First-principles data

According to r2SCAN shifted to the HSE06 gap, Cd3Sc2Ge3O12 (space group Ia-3d) has a long-wavelength refractive index of 1.92, an ε∞ of 3.69, an index of refraction n for 589 nm light of 1.96, an Abbe number of 37, a threshold energy for direct absorption of 1 per micrometer of 4.74 eV and a calculated absorption threshold measured from the band-gap energy of 0.55 eV. In experiments on Cd3Sc2Ge3O12 (Ia-3d), the refractive index is 1.974 (at 589 nm). At the r²SCAN level, ordered Sn0.25Ge0.75Se (space group Pm) shows an electronic band gap at the r2SCAN level without SOC of 1.00 eV. At the r2SCAN+U shifted to the HSE06 gap level, LiFePO4 (space group Pnma) shows a threshold energy for direct absorption of 1 per micrometer of 4.29 eV, a calculated absorption threshold measured from the band-gap energy of 0.15 eV, a threshold energy for direct absorption of 10 per micrometer of 6.25 eV, a direct-transition absorption coefficient α(589 nm) of 0.00 per μm and a photovoltaic efficiency limit of a 0.5 μm film from direct optical transitions of 0.0 %. According to r²SCAN, AgAu2F8 (space group P2_1/c) has a C44 of 12.3 GPa, a C55 of 8.8 GPa, a C66 of 11.8 GPa, a C15 of -0.8 GPa, a C25 of 7.4 GPa and a C35 of 4.1 GPa. At the r²SCAN level, Fe2Pd9Cu (space group P4/mmm) shows a plasma energy of 5.28 eV, a vF,rms of 4.52 ×10⁵ m/s, a ρλ of 10.5 ×10⁻¹⁶ Ω m², a lowest free-carrier plasma energy of 5.05 eV, a max. plasma freq. of 5.39 eV and a product of bulk resistivity and mean free path (ρ0λ) along the optimal axis of 9.71 ×10⁻¹⁶ Ω m². According to r²SCAN, Ag3TeS (space group R-3) has a R at λ = 450 nm of 37 %, a R at λ = 550 nm of 33 %, a R at λ = 633 nm of 28 % and a R at λ = 650 nm of 26 %. At the r2SCAN+U level, TlPuV2O8 (space group C2/m) shows an E_f of -2.36 eV atom⁻¹. According to r2SCAN+rVV10, Sr2GaAlSe5 (space group Cmc2_1) has an electron occupation of the 4s subshell per gallium atom of 1.0, a gallium 4s band centre (filled states only, valence band top at zero) of -7.11 eV, an electron occupation of the 4p subshell per gallium atom of 1.8, an electron occupation of the 3p subshell per aluminum atom of 1.7, an electron occupation of the 4p subshell per selenium atom of 4.9 and a selenium 4p band centre (filled states only, valence band top at zero) of -2.02 eV. At the r²SCAN level, SrPtCuIn5 (space group Imm2) shows a density of states at the Fermi level with spin-orbit coupling of 0.30 per eV per atom. According to r²SCAN, CrCoNi14 (space group Amm2) has a cell volume per atom of 10.7 Å3/atom. At the r²SCAN level, BaSrCu4V4O16 (space group I-42d) shows a mh (∥ ab) of 15 m0 and a hole effective mass along c of 18 m0. At the r²SCAN level, DyFe5P3 (space group Pnma) (remark: 4f levels left out) shows a calculated band gap of 0.00 eV. At the HSE level, CrSb2O2Se3 (space group I4/mmm) shows a calculated band gap of 0.00 eV. At the r²SCAN level, YZnSn2 (space group P4/mmm) shows a Bader partial charge averaged over Y sites of 1.53 e, a Bader partial charge averaged over Zn sites of -0.25 e and a Bader partial charge averaged over Sn sites of -0.64 e. At the r²SCAN level, Rb3Ca2RhO6 (space group C2/m) shows a total magnetic moment per atom of 0.17 μB per atom. According to r2SCAN+rVV10, AgBr2 (space group C2/m) has a R at λ = 450 nm of 29 %, a R at λ = 550 nm of 40 %, a R at λ = 633 nm of 43 % and a R at λ = 650 nm of 43 %. According to r²SCAN, La6Co13Sb (space group I4/mcm) has a nearest-neighbour spacing d(Co–Co) of 2.37 Å, a dNN(La–Co) of 3.00 Å and a dNN(La–Sb) of 3.42 Å. At the r²SCAN level, SrYAuSi3 (space group Fmmm) shows an ε″ (interband, 3 eV) of 13 and an ε″ (interband, 5 eV) of 7.9. At the HSE level, Cu(BF4)F (space group C2/c) shows a highest Cu on-site moment magnitude within atom-centered spheres of 0.82 μB. According to r2SCAN+rVV10, MgIBr (space group C2/m) has a K0 of 19 GPa. According to r²SCAN, YbRhSn (space group P-62m) has a lightness (L*) of 77, a CIELAB a* of 2, a colour coordinate b* of 1 and a chroma in the CIE L*a*b* colour space of 2. At the r²SCAN level, Sc2AgZn16 (space group R3m) shows a ρλ figure of merit along the worst transport axis of 21.6 ×10⁻¹⁶ Ω m². According to r2SCAN+rVV10, (PCl4)(ICl2) (space group P-42_1m) has a dNN(P–Cl) of 1.96 Å and a dNN(I–Cl) of 2.57 Å. At the r²SCAN level, Sc5As4S (space group I4/m) shows a density of states at the Fermi energy of 0.21 per eV per atom.